compound & case & functional & remark & result \\
\hline
4H-silicon carbide & As_Si–Mg_Si center, 4H polytype, charge 0, spin 1/2, on the quasi-cubic site of Si and the quasi-cubic site of Si, about C1 symmetry, nucleus: Si with 4 C at 1.87 to 1.89 Å, 1.87 Å from the atom with the most spin & DD-PBE0 on HSE06 geometries & the isotropic part lacks core polarization & Fermi-contact hyperfine coupling a for silicon-29 25.1 MHz; axial spin-dipolar term b of the ²⁹Si A-tensor (A∥ = a_iso + 2b) 0.35 MHz \\
third transition state in the aqueous cleavage of the Si-N bond of Si(NH2)(OH)2-N(SiH3)2 (a cluster model of silicon nitride) by F⁻ with NH4⁺ & 3 further explicit waters, etchant at 1 mol/L, its parts already together, associative path; at this point: H transfer & ωB97M-V/SMD//B3LYP-D4 & - & WBI of the Si–N bond to the leaving group 0.47; IAO partial charge of the central Si 1.81 e; IAO charge on the leaving N -1.21 e \\